Relaxed structures from a DFT study of Ta substituting for Al at the Σ5 (310)[001] symmetric tilt grain boundary in L12 Al3Sc

They can include metastable forms and reference structures, such as a clean host or a free molecule. Learned potentials proposed many of the starting structures, and made any amorphous part.

A periodic cell (Al131Sc44Ta), relaxed in r2SCAN with the first 24 atoms held:
176
Lattice="8.1732 0 0 4.0866 12.923 0 0 0 29.1493" pbc="T T T"
Al 3.065 8.679 0.652
Al 7.152 8.679 0.652
Al 3.065 2.18 0.864
Al 7.152 2.18 0.864
Al 1.022 0.281 1.239
Al 5.108 0.281 1.239
Al 5.108 6.674 1.205
Al 9.195 6.674 1.205
Al 3.065 4.714 1.862
Al 7.152 4.714 1.862
Sc 7.152 11.267 1.947
Sc 11.238 11.267 1.947
Al 3.065 8.885 27.265
Al 7.152 8.885 27.265
Al 3.065 2.257 27.366
Al 7.152 2.257 27.366
Sc 5.108 10.694 28.375
Sc 9.195 10.694 28.375
Al 7.152 12.734 28.604
Al 11.238 12.734 28.604
Sc 5.108 3.984 28.725
Sc 9.195 3.984 28.725
Al 3.065 6.12 28.768
Al 7.152 6.12 28.768
Al 5.108 9.312 2.43
Al 9.195 9.312 2.43
Al 1.022 2.922 2.502
Al 5.109 2.919 2.503
Sc 3.065 7.358 3.215
Sc 7.152 7.358 3.215
Al 3.067 0.922 3.255
Al 7.15 0.923 3.255
Al 5.108 5.43 3.849
Al 5.107 11.91 3.85
Al 9.194 11.911 3.849
Al 9.195 5.431 3.85
Sc 3.065 3.52 4.535
Sc 7.152 3.521 4.535
Al 7.149 9.951 4.486
Al 11.238 9.95 4.487
Al 1.021 1.567 5.149
Al 5.107 8.017 5.143
Al 9.194 8.018 5.143
Al 5.108 1.567 5.155
Al 3.065 6.084 5.811
Al 7.15 6.084 5.812
Sc 7.149 12.545 5.787
Sc 11.237 12.546 5.787
Al 5.107 10.601 6.434
Al 9.194 10.598 6.432
Al 5.107 4.151 6.468
Al 9.194 4.154 6.467
Al 3.062 2.206 7.105
Al 7.152 2.206 7.105
Sc 3.065 8.659 7.101
Sc 7.147 8.659 7.1
Al 1.02 0.271 7.731
Al 5.106 0.27 7.73
Al 5.106 6.724 7.74
Al 9.193 6.725 7.739
Sc 3.061 4.786 8.418
Sc 7.15 4.787 8.418
Al 7.153 11.248 8.368
Al 11.231 11.248 8.368
Al 5.106 9.297 9.036
Al 9.192 9.292 9.033
Al 1.019 2.847 9.063
Al 5.105 2.847 9.06
Sc 3.07 0.898 9.664
Sc 7.141 0.899 9.663
Al 3.06 7.36 9.735
Al 7.151 7.36 9.736
Al 5.105 11.908 10.297
Al 9.192 11.895 10.342
Al 5.105 5.466 10.357
Al 9.192 5.471 10.358
Sc 7.15 9.953 10.902
Sc 11.234 9.954 10.902
Al 3.064 3.438 11.014
Al 7.148 3.438 11.013
Al 1.019 1.514 11.642
Al 5.106 1.498 11.67
Al 9.192 8.06 11.748
Al 5.105 8.062 11.76
Al 7.135 12.477 12.314
Al 11.249 12.478 12.314
Sc 3.063 6.026 12.359
Sc 7.149 6.027 12.36
Al 5.107 4.038 12.687
Al 9.192 4.045 12.69
Al 5.106 10.666 12.783
Al 9.192 10.628 12.86
Sc 3.06 2.235 13.792
Sc 7.152 2.236 13.794
Al 1.019 0.19 14.033
Al 5.107 0.148 14.065
Al 5.107 6.788 14.186
Al 9.194 6.756 14.204
Sc 3.059 8.928 14.158
Sc 7.154 8.93 14.161
Al 5.108 4.225 15.23
Al 9.196 4.198 15.237
Al 5.103 10.752 15.449
Ta 9.197 10.774 15.568
Al 3.075 6.228 15.778
Al 7.14 6.228 15.779
Al 7.167 12.611 15.812
Al 11.222 12.615 15.816
Al 5.109 8.194 16.443
Al 9.194 8.209 16.449
Sc 1.022 1.621 16.516
Sc 5.107 1.637 16.523
Al 3.058 3.597 17.01
Al 7.157 3.597 17.009
Al 7.138 10.021 17.119
Al 11.25 10.02 17.122
Sc 5.108 5.534 17.801
Sc 9.194 5.582 17.773
Al 5.108 12.005 17.857
Al 9.195 12.018 17.889
Al 3.055 1.021 18.442
Al 7.161 1.024 18.442
Al 3.072 7.496 18.413
Al 7.144 7.495 18.413
Al 1.022 2.975 19.053
Al 5.11 2.969 19.069
Sc 5.108 9.411 19.107
Sc 9.194 9.41 19.102
Al 3.059 4.911 19.715
Al 7.158 4.91 19.715
Al 7.14 11.36 19.758
Al 11.249 11.361 19.758
Sc 1.023 0.393 20.399
Sc 5.108 0.38 20.377
Al 5.109 6.847 20.384
Al 9.195 6.845 20.389
Al 3.066 2.329 21.011
Al 7.15 2.329 21.012
Al 3.066 8.77 21.049
Al 7.152 8.77 21.049
Sc 5.108 4.276 21.675
Sc 9.195 4.266 21.678
Al 5.108 10.713 21.69
Al 9.194 10.713 21.694
Al 3.063 6.204 22.319
Al 7.154 6.204 22.32
Al 7.153 12.654 22.317
Al 11.238 12.655 22.317
Al 5.109 1.682 22.949
Al 1.021 1.684 22.952
Sc 5.109 8.134 23.001
Sc 9.195 8.136 23.002
Al 3.066 3.633 23.619
Al 7.151 3.633 23.619
Al 7.153 10.073 23.648
Al 11.239 10.073 23.649
Sc 5.108 12.03 24.25
Al 5.109 5.564 24.317
Al 9.195 5.564 24.319
Sc 9.196 12.029 24.256
Al 3.067 1.025 24.883
Al 7.151 1.025 24.882
Al 3.066 7.456 24.942
Al 7.152 7.457 24.942
Sc 1.022 2.965 25.487
Sc 5.108 2.968 25.488
Al 5.108 9.483 25.591
Al 9.195 9.483 25.593
Al 7.151 11.4 26.228
Al 11.238 11.401 26.228
Al 3.064 4.86 26.343
Al 7.152 4.86 26.342
Al 1.022 0.446 26.898
Al 5.108 0.446 26.898
Sc 5.108 6.897 26.944
Sc 9.195 6.899 26.943

A periodic cell (Al131Sc44Ta), relaxed in r2SCAN with the first 24 atoms held:
176
Lattice="8.1732 0 0 4.0866 12.923 0 0 0 29.1493" pbc="T T T"
Al 3.065 8.679 0.652
Al 7.152 8.679 0.652
Al 3.065 2.18 0.864
Al 7.152 2.18 0.864
Al 1.022 0.281 1.239
Al 5.108 0.281 1.239
Al 5.108 6.674 1.205
Al 9.195 6.674 1.205
Al 3.065 4.714 1.862
Al 7.152 4.714 1.862
Sc 7.152 11.267 1.947
Sc 11.238 11.267 1.947
Al 3.065 8.885 27.265
Al 7.152 8.885 27.265
Al 3.065 2.257 27.366
Al 7.152 2.257 27.366
Sc 5.108 10.694 28.375
Sc 9.195 10.694 28.375
Al 7.152 12.734 28.604
Al 11.238 12.734 28.604
Sc 5.108 3.984 28.725
Sc 9.195 3.984 28.725
Al 3.065 6.12 28.768
Al 7.152 6.12 28.768
Al 5.109 9.31 2.433
Al 9.195 9.309 2.432
Al 1.022 2.917 2.504
Al 5.109 2.917 2.503
Sc 3.066 7.353 3.217
Sc 7.152 7.353 3.216
Al 3.066 0.918 3.256
Al 7.153 0.918 3.256
Al 5.108 5.425 3.852
Al 9.195 5.425 3.852
Al 5.108 11.904 3.851
Al 9.195 11.904 3.851
Sc 3.066 3.512 4.538
Sc 7.152 3.512 4.537
Al 7.151 9.943 4.488
Al 11.238 9.943 4.489
Al 5.108 8.007 5.147
Al 9.195 8.007 5.147
Al 1.022 1.558 5.155
Al 5.109 1.559 5.155
Al 3.065 6.072 5.816
Al 7.151 6.073 5.814
Sc 7.151 12.537 5.787
Sc 11.237 12.536 5.788
Al 5.108 10.588 6.436
Al 9.195 10.589 6.436
Al 5.109 4.141 6.471
Al 9.194 4.14 6.471
Al 3.064 2.193 7.11
Al 7.151 2.192 7.111
Sc 3.063 8.644 7.109
Sc 7.151 8.645 7.105
Al 1.019 0.257 7.733
Al 5.108 0.257 7.733
Al 5.108 6.708 7.746
Al 9.193 6.708 7.746
Sc 3.063 4.77 8.423
Sc 7.15 4.77 8.421
Al 7.15 11.234 8.364
Al 11.237 11.231 8.371
Al 5.105 9.277 9.041
Al 9.195 9.277 9.042
Al 1.018 2.831 9.069
Al 5.108 2.831 9.069
Sc 3.063 0.881 9.671
Sc 7.15 0.874 9.682
Al 7.15 7.338 9.742
Al 3.063 7.341 9.751
Al 5.106 11.884 10.304
Al 9.193 11.884 10.305
Al 5.106 5.449 10.368
Al 9.192 5.449 10.368
Sc 7.149 9.941 10.894
Sc 11.236 9.937 10.915
Al 3.064 3.423 11.017
Al 7.151 3.417 11.02
Al 1.022 1.491 11.661
Al 5.107 1.491 11.661
Al 5.117 8.04 11.762
Al 9.183 8.041 11.762
Al 11.237 12.446 12.343
Al 7.15 12.472 12.304
Sc 3.064 6.01 12.38
Sc 7.151 5.998 12.378
Al 5.107 4.013 12.688
Al 9.195 4.014 12.687
Al 5.129 10.647 12.79
Al 9.17 10.646 12.79
Sc 3.064 2.228 13.793
Sc 7.151 2.201 13.815
Al 1.041 0.171 14.055
Al 5.088 0.172 14.054
Sc 7.151 8.922 14.115
Al 5.116 6.803 14.212
Al 9.187 6.803 14.212
Sc 3.064 8.938 14.187
Al 5.131 4.248 15.217
Al 9.176 4.247 15.217
Al 5.056 10.708 15.422
Al 9.246 10.709 15.422
Al 3.065 6.24 15.801
Al 7.152 6.274 15.8
Al 7.153 12.621 15.872
Al 11.238 12.609 15.876
Sc 1.035 1.688 16.517
Sc 5.097 1.688 16.516
Al 5.044 8.223 16.457
Al 9.26 8.221 16.459
Al 3.067 3.627 16.99
Al 7.152 3.615 17.017
Al 7.152 10.015 17.052
Ta 11.238 10.076 17.111
Sc 5.117 5.556 17.79
Sc 9.189 5.555 17.789
Al 5.046 11.99 17.805
Al 9.261 11.989 17.806
Al 3.065 1.028 18.423
Al 7.152 1.042 18.421
Al 3.066 7.541 18.381
Al 7.153 7.495 18.38
Al 1.021 2.986 19.065
Al 5.113 2.987 19.064
Sc 5.14 9.404 19.133
Sc 9.164 9.405 19.135
Al 3.066 4.924 19.718
Al 7.152 4.92 19.721
Al 7.151 11.4 19.697
Al 11.238 11.356 19.677
Sc 1.03 0.408 20.368
Sc 5.103 0.407 20.367
Al 5.097 6.845 20.383
Al 9.209 6.845 20.384
Al 3.065 2.345 21.013
Al 7.152 2.345 21.006
Al 3.066 8.773 21.052
Al 7.153 8.784 21.051
Sc 5.109 4.285 21.682
Sc 9.197 4.285 21.683
Al 5.095 10.739 21.677
Al 9.209 10.739 21.677
Al 3.066 6.211 22.327
Al 7.153 6.214 22.322
Al 7.153 12.671 22.303
Al 11.239 12.67 22.296
Al 1.027 1.695 22.944
Al 5.104 1.695 22.944
Sc 5.108 8.147 22.995
Sc 9.197 8.148 22.996
Al 3.066 3.642 23.622
Al 7.152 3.639 23.619
Al 7.153 10.085 23.644
Al 11.24 10.085 23.641
Sc 5.106 12.041 24.241
Sc 9.198 12.04 24.241
Al 5.111 5.573 24.319
Al 9.193 5.573 24.32
Al 3.067 1.033 24.875
Al 7.152 1.034 24.873
Al 3.067 7.463 24.939
Al 7.153 7.465 24.94
Sc 1.021 2.971 25.489
Sc 5.109 2.972 25.489
Al 5.11 9.492 25.587
Al 9.193 9.492 25.588
Al 7.151 11.406 26.224
Al 11.238 11.405 26.223
Al 3.065 4.864 26.343
Al 7.151 4.866 26.34
Al 1.02 0.447 26.895
Al 5.109 0.448 26.895
Sc 5.108 6.904 26.943
Sc 9.195 6.904 26.943

A periodic cell (Al131Sc44Ta), relaxed in r2SCAN with the first 24 atoms held:
176
Lattice="8.1732 0 0 4.0866 12.923 0 0 0 29.1493" pbc="T T T"
Al 3.065 8.679 0.652
Al 7.152 8.679 0.652
Al 3.065 2.18 0.864
Al 7.152 2.18 0.864
Al 1.022 0.281 1.239
Al 5.108 0.281 1.239
Al 5.108 6.674 1.205
Al 9.195 6.674 1.205
Al 3.065 4.714 1.862
Al 7.152 4.714 1.862
Sc 7.152 11.267 1.947
Sc 11.238 11.267 1.947
Al 3.065 8.885 27.265
Al 7.152 8.885 27.265
Al 3.065 2.257 27.366
Al 7.152 2.257 27.366
Sc 5.108 10.694 28.375
Sc 9.195 10.694 28.375
Al 7.152 12.734 28.604
Al 11.238 12.734 28.604
Sc 5.108 3.984 28.725
Sc 9.195 3.984 28.725
Al 3.065 6.12 28.768
Al 7.152 6.12 28.768
Al 5.108 9.312 2.431
Al 9.194 9.312 2.432
Al 1.022 2.918 2.504
Al 5.109 2.919 2.503
Sc 3.065 7.358 3.216
Sc 7.152 7.356 3.216
Al 3.065 0.921 3.256
Al 7.152 0.921 3.257
Al 9.195 5.428 3.849
Al 5.108 5.428 3.85
Al 5.107 11.908 3.85
Al 9.195 11.908 3.85
Sc 3.065 3.516 4.538
Sc 7.152 3.516 4.538
Al 7.151 9.949 4.486
Al 11.237 9.95 4.488
Al 5.107 8.015 5.144
Al 9.195 8.016 5.143
Al 1.02 1.564 5.157
Al 5.109 1.564 5.157
Al 3.064 6.08 5.812
Al 7.15 6.081 5.813
Sc 7.15 12.546 5.784
Sc 11.237 12.543 5.79
Al 5.108 10.598 6.433
Al 9.194 10.599 6.432
Al 5.108 4.147 6.471
Al 9.194 4.147 6.47
Al 3.064 2.2 7.109
Al 7.151 2.199 7.119
Sc 3.063 8.656 7.104
Sc 7.15 8.656 7.102
Al 1.016 0.27 7.736
Al 5.11 0.27 7.736
Al 5.107 6.72 7.74
Al 9.194 6.72 7.741
Sc 3.063 4.782 8.42
Sc 7.15 4.786 8.415
Al 7.149 11.248 8.358
Al 11.236 11.248 8.374
Al 5.103 9.29 9.031
Al 9.196 9.291 9.031
Al 1.013 2.84 9.065
Al 5.112 2.84 9.064
Sc 3.063 0.886 9.673
Sc 7.149 0.88 9.719
Al 3.063 7.359 9.74
Al 7.15 7.353 9.733
Al 5.113 11.894 10.308
Al 9.185 11.894 10.309
Al 5.108 5.472 10.36
Al 9.189 5.472 10.359
Sc 7.15 9.946 10.875
Sc 11.236 9.958 10.904
Al 3.063 3.444 11.004
Al 7.149 3.448 11.01
Al 1.034 1.518 11.653
Al 5.093 1.519 11.653
Al 5.109 8.062 11.747
Al 9.189 8.062 11.748
Al 7.149 12.462 12.328
Sc 3.063 6.03 12.375
Sc 7.15 6.029 12.38
Al 11.235 12.42 12.441
Al 5.098 4.041 12.672
Al 9.202 4.042 12.673
Al 5.131 10.636 12.764
Al 9.17 10.636 12.766
Sc 3.063 2.259 13.77
Sc 7.149 2.258 13.782
Al 1.052 0.225 14.028
Al 5.072 0.227 14.028
Sc 3.064 8.997 14.147
Sc 7.149 8.994 14.146
Al 5.107 6.855 14.196
Al 9.194 6.855 14.195
Al 5.096 4.308 15.203
Al 9.207 4.308 15.203
Al 5.086 10.749 15.396
Al 9.214 10.747 15.397
Ta 11.236 12.56 15.694
Al 3.064 6.295 15.781
Al 7.152 6.312 15.785
Al 7.153 12.631 15.831
Sc 1.012 1.697 16.475
Sc 5.115 1.698 16.476
Al 5.106 8.248 16.458
Al 9.2 8.247 16.458
Al 3.064 3.635 17.006
Al 7.151 3.659 16.982
Al 7.15 10.072 17.087
Al 11.237 10.094 17.088
Sc 5.108 5.594 17.79
Sc 9.195 5.595 17.791
Al 5.014 12.019 17.779
Al 9.287 12.021 17.777
Al 7.151 0.986 18.345
Al 3.064 0.993 18.395
Al 3.064 7.531 18.422
Al 7.152 7.516 18.421
Al 1.003 2.976 19.045
Al 5.127 2.977 19.045
Sc 5.121 9.41 19.142
Sc 9.182 9.411 19.141
Al 3.065 4.917 19.712
Al 7.152 4.919 19.717
Al 7.151 11.373 19.709
Al 11.238 11.358 19.74
Sc 1.029 0.381 20.363
Sc 5.101 0.381 20.363
Al 5.105 6.845 20.395
Al 9.199 6.846 20.394
Al 3.064 2.33 20.988
Al 7.152 2.323 20.993
Al 3.065 8.782 21.058
Al 7.152 8.771 21.058
Sc 5.108 4.261 21.67
Sc 9.195 4.262 21.671
Al 5.11 10.723 21.692
Al 9.193 10.723 21.693
Al 3.065 6.202 22.318
Al 7.152 6.201 22.317
Al 7.152 12.661 22.308
Al 11.239 12.652 22.305
Al 1.025 1.679 22.939
Al 5.105 1.68 22.94
Sc 5.109 8.137 23.004
Sc 9.195 8.137 23.004
Al 3.065 3.627 23.612
Al 7.152 3.627 23.612
Al 7.152 10.08 23.645
Al 11.239 10.079 23.644
Al 5.11 5.561 24.315
Al 9.194 5.561 24.316
Sc 5.109 12.033 24.253
Sc 9.195 12.034 24.254
Al 3.066 1.026 24.876
Al 7.153 1.026 24.874
Al 3.066 7.454 24.94
Al 7.153 7.455 24.941
Sc 1.022 2.964 25.485
Sc 5.108 2.964 25.485
Al 5.108 9.485 25.592
Al 9.195 9.485 25.592
Al 7.151 11.403 26.227
Al 11.238 11.402 26.227
Al 3.065 4.859 26.339
Al 7.152 4.86 26.339
Al 1.022 0.447 26.897
Al 5.108 0.447 26.897
Sc 5.108 6.898 26.943
Sc 9.195 6.897 26.942

A periodic cell (Al131Sc44Ta), relaxed in r2SCAN with the first 24 atoms held:
176
Lattice="8.1732 0 0 4.0866 12.923 0 0 0 29.1493" pbc="T T T"
Al 3.065 8.679 0.652
Al 7.152 8.679 0.652
Al 3.065 2.18 0.864
Al 7.152 2.18 0.864
Al 1.022 0.281 1.239
Al 5.108 0.281 1.239
Al 5.108 6.674 1.205
Al 9.195 6.674 1.205
Al 3.065 4.714 1.862
Al 7.152 4.714 1.862
Sc 7.152 11.267 1.947
Sc 11.238 11.267 1.947
Al 3.065 8.885 27.265
Al 7.152 8.885 27.265
Al 3.065 2.257 27.366
Al 7.152 2.257 27.366
Sc 5.108 10.694 28.375
Sc 9.195 10.694 28.375
Al 7.152 12.734 28.604
Al 11.238 12.734 28.604
Sc 5.108 3.984 28.725
Sc 9.195 3.984 28.725
Al 3.065 6.12 28.768
Al 7.152 6.12 28.768
Al 5.108 9.31 2.431
Al 9.194 9.31 2.43
Al 1.022 2.918 2.501
Al 5.109 2.916 2.501
Sc 3.065 7.354 3.215
Sc 7.152 7.354 3.214
Al 3.066 0.916 3.254
Al 7.151 0.916 3.254
Al 5.108 5.424 3.849
Al 9.194 5.424 3.849
Al 5.107 11.904 3.849
Al 9.194 11.902 3.849
Sc 3.065 3.51 4.533
Sc 7.152 3.511 4.533
Al 7.15 9.943 4.486
Al 11.238 9.943 4.486
Al 1.022 1.557 5.149
Al 5.108 1.557 5.149
Al 5.108 8.007 5.143
Al 9.195 8.008 5.144
Al 3.064 6.073 5.809
Al 7.151 6.074 5.809
Sc 7.15 12.534 5.786
Sc 11.237 12.534 5.786
Al 5.107 10.587 6.433
Al 9.194 10.588 6.431
Al 5.108 4.138 6.463
Al 9.194 4.14 6.463
Al 3.065 2.192 7.103
Al 7.149 2.192 7.103
Sc 3.063 8.645 7.102
Sc 7.15 8.646 7.102
Al 1.02 0.255 7.728
Al 5.107 0.258 7.727
Al 5.108 6.708 7.738
Al 9.194 6.707 7.738
Sc 3.065 4.769 8.411
Sc 7.147 4.769 8.411
Al 7.151 11.231 8.367
Al 11.234 11.231 8.367
Al 5.106 9.276 9.038
Al 9.193 9.276 9.039
Al 1.019 2.833 9.057
Al 5.106 2.83 9.06
Sc 3.062 0.879 9.665
Sc 7.15 0.879 9.665
Al 3.063 7.34 9.733
Al 7.149 7.34 9.733
Al 5.105 5.438 10.35
Al 9.192 5.444 10.344
Al 5.106 11.882 10.301
Al 9.193 11.883 10.3
Sc 7.148 9.934 10.909
Sc 11.237 9.935 10.908
Al 3.064 3.418 11.006
Al 7.149 3.417 11.006
Al 1.02 1.5 11.643
Al 5.107 1.489 11.644
Al 9.193 8.027 11.743
Al 5.106 8.035 11.759
Sc 3.076 5.999 12.339
Sc 7.138 6.001 12.336
Al 7.145 12.462 12.305
Al 11.241 12.463 12.305
Al 5.108 4.001 12.689
Al 9.193 4.033 12.686
Al 5.106 10.641 12.792
Al 9.193 10.646 12.768
Sc 3.06 2.193 13.788
Sc 7.153 2.192 13.789
Al 5.107 0.136 14.039
Al 1.021 0.167 14.027
Al 5.108 6.761 14.22
Al 9.194 6.819 14.167
Sc 3.053 8.909 14.181
Sc 7.163 8.91 14.183
Al 5.108 4.236 15.234
Al 9.2 4.221 15.218
Al 5.108 10.732 15.449
Al 9.192 10.724 15.438
Al 3.026 6.306 15.816
Al 7.192 6.303 15.814
Al 7.14 12.639 15.826
Al 11.251 12.639 15.826
Sc 1.024 1.656 16.519
Sc 5.109 1.664 16.514
Al 5.11 8.192 16.483
Ta 9.194 8.234 16.474
Al 3.068 3.623 16.99
Al 7.151 3.622 16.988
Al 7.165 10.012 17.097
Al 11.222 10.014 17.098
Sc 9.195 5.532 17.801
Sc 5.109 5.555 17.803
Al 5.11 12.009 17.845
Al 9.195 12.018 17.842
Al 3.063 1.033 18.431
Al 7.155 1.032 18.431
Al 3.028 7.514 18.4
Al 7.188 7.514 18.401
Al 1.023 2.975 19.069
Al 5.109 2.981 19.065
Sc 5.108 9.421 19.138
Sc 9.193 9.448 19.167
Al 3.067 4.926 19.725
Al 7.149 4.926 19.725
Al 7.141 11.376 19.732
Al 11.249 11.376 19.732
Sc 1.022 0.391 20.372
Sc 5.109 0.39 20.369
Al 9.196 6.848 20.405
Al 5.109 6.851 20.387
Al 3.065 2.335 21.012
Al 7.152 2.335 21.012
Al 3.07 8.774 21.046
Al 7.147 8.775 21.046
Sc 5.108 4.281 21.679
Sc 9.195 4.275 21.689
Al 5.109 10.73 21.69
Al 9.195 10.734 21.702
Al 3.066 6.206 22.331
Al 7.15 6.206 22.331
Al 7.154 12.667 22.315
Al 11.238 12.668 22.315
Al 1.022 1.688 22.949
Al 5.109 1.689 22.948
Sc 5.109 8.144 22.993
Sc 9.195 8.146 23.003
Al 3.067 3.637 23.62
Al 7.15 3.636 23.62
Al 7.154 10.085 23.649
Al 11.238 10.084 23.649
Al 5.109 5.569 24.321
Al 9.195 5.569 24.323
Sc 5.109 12.038 24.252
Sc 9.196 12.038 24.257
Al 3.066 1.03 24.878
Al 7.152 1.03 24.878
Al 3.068 7.462 24.94
Al 7.152 7.462 24.939
Sc 1.022 2.969 25.486
Sc 5.108 2.969 25.489
Al 5.108 9.488 25.591
Al 9.195 9.489 25.594
Al 7.151 11.404 26.228
Al 11.239 11.404 26.228
Al 3.066 4.863 26.343
Al 7.152 4.863 26.342
Al 1.021 0.448 26.898
Al 5.108 0.45 26.899
Sc 5.108 6.902 26.947
Sc 9.195 6.902 26.941

A periodic cell (Al131Sc44Ta), relaxed in r2SCAN with the first 24 atoms held:
176
Lattice="8.1732 0 0 4.0866 12.923 0 0 0 29.1493" pbc="T T T"
Al 3.065 8.679 0.652
Al 7.152 8.679 0.652
Al 3.065 2.18 0.864
Al 7.152 2.18 0.864
Al 1.022 0.281 1.239
Al 5.108 0.281 1.239
Al 5.108 6.674 1.205
Al 9.195 6.674 1.205
Al 3.065 4.714 1.862
Al 7.152 4.714 1.862
Sc 7.152 11.267 1.947
Sc 11.238 11.267 1.947
Al 3.065 8.885 27.265
Al 7.152 8.885 27.265
Al 3.065 2.257 27.366
Al 7.152 2.257 27.366
Sc 5.108 10.694 28.375
Sc 9.195 10.694 28.375
Al 7.152 12.734 28.604
Al 11.238 12.734 28.604
Sc 5.108 3.984 28.725
Sc 9.195 3.984 28.725
Al 3.065 6.12 28.768
Al 7.152 6.12 28.768
Al 5.107 9.31 2.433
Al 9.195 9.31 2.433
Al 1.022 2.917 2.506
Al 5.109 2.918 2.506
Sc 3.065 7.354 3.221
Sc 7.152 7.355 3.22
Al 3.065 0.918 3.259
Al 7.152 0.92 3.257
Al 5.108 5.426 3.857
Al 9.194 5.426 3.856
Al 5.109 11.903 3.854
Al 9.193 11.903 3.855
Sc 3.065 3.514 4.54
Sc 7.152 3.515 4.541
Al 7.151 9.945 4.492
Al 11.237 9.944 4.489
Al 1.021 1.558 5.157
Al 5.109 1.558 5.157
Al 5.108 8.01 5.154
Al 9.195 8.01 5.153
Al 3.064 6.074 5.821
Al 7.15 6.077 5.819
Sc 7.15 12.536 5.801
Sc 11.237 12.536 5.789
Al 5.107 10.587 6.433
Al 9.196 10.586 6.433
Al 5.107 4.146 6.475
Al 9.194 4.146 6.475
Al 3.064 2.194 7.11
Al 7.15 2.196 7.114
Sc 3.063 8.646 7.114
Sc 7.15 8.651 7.116
Al 1.02 0.249 7.743
Al 5.107 0.251 7.743
Al 5.105 6.711 7.755
Al 9.195 6.711 7.755
Sc 3.062 4.763 8.434
Sc 7.149 4.783 8.422
Al 7.149 11.237 8.379
Al 11.237 11.226 8.368
Al 5.11 9.294 9.05
Al 9.188 9.294 9.049
Al 1.015 2.832 9.077
Al 5.11 2.832 9.076
Sc 3.063 0.879 9.659
Sc 7.149 0.885 9.655
Al 3.062 7.336 9.75
Al 7.149 7.344 9.756
Al 5.107 5.459 10.37
Al 9.19 5.458 10.37
Al 5.059 11.907 10.369
Al 9.239 11.908 10.367
Sc 7.15 9.946 10.909
Sc 11.236 9.915 10.936
Al 3.062 3.409 11.016
Al 7.148 3.43 11.009
Al 0.959 1.467 11.665
Al 5.167 1.467 11.665
Al 5.129 8.038 11.765
Al 9.17 8.039 11.765
Al 7.15 12.521 12.273
Sc 3.062 6.007 12.388
Sc 7.15 5.995 12.399
Ta 11.237 12.412 12.462
Al 5.101 4.011 12.675
Al 9.196 4.011 12.675
Al 5.128 10.664 12.792
Al 9.171 10.664 12.792
Sc 3.063 2.267 13.816
Sc 7.148 2.276 13.864
Al 1.066 0.246 14.011
Al 5.061 0.246 14.009
Al 9.197 6.849 14.203
Al 5.106 6.85 14.202
Sc 3.064 9.025 14.155
Sc 7.15 8.992 14.154
Al 5.101 4.288 15.209
Al 9.204 4.287 15.209
Al 5.118 10.758 15.431
Al 9.182 10.757 15.431
Al 11.238 12.64 15.622
Al 3.065 6.281 15.778
Al 7.152 6.262 15.776
Al 7.152 12.641 15.78
Al 5.111 8.233 16.448
Al 9.194 8.232 16.45
Sc 1.031 1.687 16.523
Sc 5.098 1.687 16.523
Al 3.065 3.638 17.008
Al 7.152 3.632 16.998
Al 7.15 10.018 17.097
Al 11.237 10.03 17.065
Sc 5.108 5.586 17.789
Sc 9.195 5.585 17.79
Al 5.101 12.016 17.81
Al 9.202 12.017 17.811
Al 3.066 1.035 18.417
Al 7.153 1.042 18.412
Al 3.065 7.514 18.422
Al 7.152 7.511 18.428
Al 1.025 2.995 19.059
Al 5.107 2.995 19.058
Sc 5.109 9.426 19.111
Sc 9.193 9.425 19.111
Al 3.064 4.926 19.72
Al 7.151 4.923 19.719
Al 7.15 11.373 19.729
Al 11.237 11.372 19.717
Sc 1.02 0.393 20.345
Sc 5.111 0.392 20.345
Al 5.109 6.856 20.388
Al 9.195 6.856 20.389
Al 3.064 2.337 21.003
Al 7.151 2.337 21.001
Al 3.065 8.788 21.042
Al 7.151 8.785 21.047
Sc 5.109 4.28 21.68
Sc 9.195 4.28 21.68
Al 5.11 10.732 21.68
Al 9.193 10.732 21.68
Al 3.065 6.213 22.317
Al 7.151 6.215 22.317
Al 7.152 12.665 22.3
Al 11.239 12.663 22.3
Al 1.022 1.687 22.936
Al 5.108 1.687 22.936
Sc 5.107 8.148 22.995
Sc 9.197 8.148 22.996
Al 3.066 3.636 23.614
Al 7.152 3.636 23.614
Al 7.152 10.085 23.64
Al 11.239 10.085 23.642
Sc 5.108 12.037 24.245
Sc 9.196 12.037 24.246
Al 5.108 5.571 24.316
Al 9.195 5.571 24.316
Al 3.066 1.029 24.873
Al 7.152 1.029 24.874
Al 3.067 7.464 24.938
Al 7.153 7.464 24.938
Sc 1.022 2.968 25.482
Sc 5.109 2.969 25.482
Al 5.108 9.489 25.589
Al 9.195 9.489 25.59
Al 7.151 11.405 26.224
Al 11.238 11.405 26.225
Al 3.066 4.862 26.338
Al 7.153 4.863 26.339
Al 1.021 0.448 26.894
Al 5.108 0.448 26.894
Sc 5.108 6.901 26.942
Sc 9.195 6.901 26.942
